When an O vacancy with added Cl near the interface of amorphous Al2O3 on bixbyite In2O3(001) (0.0 Å into the bixbyite In2O3 from interface 1) is calculated with HISS (remark: one site in one model; shallow levels aren't counted; includes a wider rearrangement of the stack), the stable charge across the gap of bixbyite In2O3 is 1 e.